{"formula": "cubic AgNi4Sn", "sg": "#216", "xc": "rMS-RPBEl", "formation energy [eV per atom]": 0.04}
{"formula": "tetragonal MgCoNi2C", "sg": "#123", "xc": "PBEsol", "formation energy [eV per atom]": -0.16}
{"formula": "hexagonal Ru5Ni", "sg": "#187", "xc": "AM05", "formation energy [eV per atom]": 0.05}
{"formula": "tetragonal TaRhRu2", "sg": "#119", "xc": "MACE-MPA-0 (machine-learned potential)", "formation energy [eV per atom]": -0.27}
{"formula": "orthorhombic HgMg3Te2Se2", "sg": "#35", "xc": "LAK", "formation energy [eV per atom]": -0.89}
{"formula": "rhombohedral BaAu2Ni", "sg": "#166", "xc": "LDA", "formation energy [eV per atom]": -0.34}
{"formula": "rhombohedral CrRu2Si", "sg": "#166", "xc": "SevenNet-l3i5 (machine-learned potential)", "formation energy [eV per atom]": -0.44}
{"formula": "orthorhombic Y2HfN", "sg": "#71", "xc": "PBEsol", "formation energy [eV per atom]": -0.89}
{"formula": "tetragonal Y2SiS", "sg": "#141", "xc": "MACE-MPA-0 (machine-learned potential)", "formation energy [eV per atom]": -1.43}
{"formula": "orthorhombic BaAg2SiSe4", "sg": "#23", "xc": "r²SCAN", "formation energy [eV per atom]": -0.93}
{"formula": "tetragonal Ag3BiSe4", "sg": "#121", "xc": "HSE06", "formation energy [eV per atom]": -0.13}
{"formula": "orthorhombic GaBNP", "sg": "#26", "xc": "HSE06", "remark": "doubtful: it includes the strain energy of another functional's geometry", "formation energy [eV per atom]": -0.35}
{"formula": "orthorhombic Ti2TaGe2Si4", "sg": "#21", "xc": "revTPSS", "formation energy [eV per atom]": -0.63}
{"formula": "Ta2NbAsB2", "sg": "Amm2", "xc": "PET-OMAD-S (machine-learned potential)", "formation energy [eV per atom]": -0.16}
{"formula": "orthorhombic In2S2Te", "sg": "#71", "xc": "optB88-vdW", "formation energy [eV per atom]": -0.47}
{"formula": "orthorhombic V5Pd", "sg": "#65", "xc": "SevenNet-l3i5 (machine-learned potential)", "formation energy [eV per atom]": -0.05}
{"formula": "orthorhombic Mg3CaO4", "sg": "#47", "xc": "LDA", "formation energy [eV per atom]": -3.06}
{"formula": "orthorhombic W2CuAl", "sg": "#47", "xc": "RPA@r²SCAN", "formation energy [eV per atom]": 0.20}
{"formula": "cubic Rb2ZrBr6", "sg": "#225", "xc": "PET-OMat-S (machine-learned potential)", "formation energy [eV per atom]": -1.78}
{"formula": "monoclinic MoNbCN", "sg": "#11", "xc": "PET-OMat-S (machine-learned potential)", "formation energy [eV per atom]": -0.45}
{"formula": "orthorhombic AlInGa2As3Sb", "sg": "#38", "xc": "WC", "formation energy [eV per atom]": -0.21}
{"formula": "monoclinic NbHgI4", "sg": "#12", "xc": "rev-vdW-DF2", "remark": "doubtful: it includes the strain energy of another functional's geometry", "formation energy [eV per atom]": -0.61}
{"formula": "orthorhombic strontium orthotitanate", "sg": "#55", "xc": "r²SCAN", "formation energy [eV per atom]": -3.20, "experiment": "Sr2TiO4 (I4/mmm): formation enthalpy -2287.4 kJ/mol, or -3.3868 eV/atom (298 K)"}
{"formula": "orthorhombic K3HF2", "sg": "#71", "xc": "RPA@r²SCAN", "formation energy [eV per atom]": -2.04}
{"formula": "Ti2CN", "sg": "Pmma", "xc": "PET-OMat-S (machine-learned potential)", "formation energy [eV per atom]": -1.19}
{"formula": "triclinic MgBi2F12", "sg": "#2", "xc": "r²SCAN+rVV10", "formation energy [eV per atom]": -2.40}
{"formula": "monoclinic Sr2CuSn3", "sg": "#8", "xc": "BEEF-vdW", "formation energy [eV per atom]": -0.42}
{"formula": "triclinic CaPb3Ga4O10", "sg": "#1", "xc": "MS-B86bl", "remark": "doubtful: it includes the strain energy of another functional's geometry", "formation energy [eV per atom]": -1.51}
{"formula": "cubic W2MnRu", "sg": "#225", "xc": "revTPSS", "formation energy [eV per atom]": 0.26}
{"formula": "trigonal Hg4BiSb7", "sg": "#156", "xc": "MACE-MPA-0 (machine-learned potential)", "formation energy [eV per atom]": 0.04}
{"formula": "rhombohedral SnPb3S8", "sg": "#148", "xc": "PET-OMat-S (machine-learned potential)", "formation energy [eV per atom]": -0.27}
{"formula": "rhombohedral Ti3Si4C7", "sg": "#160", "xc": "r²SCAN+rVV10+SOC", "formation energy [eV per atom]": -0.27}